BaTiS3 (C2221, No. 20) was studied in HSE06 hybrid DFT, where its formation enthalpy equals -1.86 eV/atom. Within r2SCAN+D4, C4H4O4Br2 (C2/c) is found to have a formation enthalpy of -0.65 eV/atom. Within DFT (PBE), WOsB4 (P-6m2) is found to have a formation enthalpy of -0.29 eV/atom. Within r2SCAN meta-GGA, MgMn6In2Ga2Sn2 (P6/mmm, No. 191) is found to have a formation enthalpy of -0.11 eV/atom.